Simulation summary

compound; case; functional; remark; energy relative to the polar Pca21 film [meV per formula unit]
antipolar Pbca phase of ZrO2 with Gd substituted on 6.25% of the cation sites and 1.56% of the O sites vacant for charge compensation; clamped to the polar phase's (111) plane at -2% biaxial strain, in its own lowest orientation, one quasi-random Zr30Gd2O63 cell; r2SCAN+rVV10; "not checked against measurements; the polar phase is strongly distorted"; -4.3
antipolar Pbca phase of ZrO2 with 6.25% Ge substitution on the cation sublattice; clamped to the polar phase's (001) plane at 0% biaxial strain, in its own lowest orientation, one quasi-random Zr30Ge2O64 cell; GGA-PBEsol; not checked against measurements; 18.7
antipolar Pbca phase of ZrO2 with Ba substituted on 3.12% of the cation sites and 1.56% of the O sites vacant for charge compensation; clamped to the polar phase's (111) plane at 0% biaxial strain, in its own lowest orientation, one quasi-random Zr31BaO63 cell; HSE06 on r2SCAN+rVV10 geometries; not checked against measurements; -8.2
Ca-doped m-HfO2 (P21/c), 3.12 cat% Ca, with 1.56% compensating O vacancies; clamped to the polar phase's (001) plane at -3% biaxial strain, in its own lowest orientation, one quasi-random Hf31CaO63 cell; HSE06 on r2SCAN+rVV10 geometries; not checked against measurements; -47.7
Y-doped polar orthorhombic ZrO2 (Pca2₁) with Y on 6.25% of cation sites and charge-compensating vacancies on 1.56% of O sites; clamped to the polar phase's (111) plane at 0% biaxial strain, in its own lowest orientation, one quasi-random Zr30Y2O63 cell; DFT-LDA; not checked against measurements; 0.0
P42/nmc-phase ZrO2 whose cation sites are 6.25% Sc and whose O sites are 1.56% vacant, the vacancies compensating the dopant; clamped to the polar phase's (001) plane at 0% biaxial strain, in its own lowest orientation, one quasi-random Zr30Sc2O63 cell; r²SCAN; the same calculation in r2SCAN+rVV10 missed its lab check; 22.1
polar orthorhombic (Pca21) Hf0.5Zr0.5O2 with Ge on 6.25% of the cation sites; clamped to the polar phase's (001) plane at +2% biaxial strain, in its own lowest orientation, one quasi-random Hf15Zr15Ge2O64 cell; r2SCAN+rVV10; not checked against measurements; -13.2
ZrO2 in the tetragonal P42/nmc phase with 6.25% silicon substitution on the cation sublattice; clamped to the polar phase's (111) plane at +1% biaxial strain, in its own lowest orientation, one quasi-random Zr30Si2O64 cell; r2SCAN+rVV10; "this method missed its lab check; the polar phase is strongly distorted; the tetragonal cell is distorted, and is tetragonal only on average"; -35.8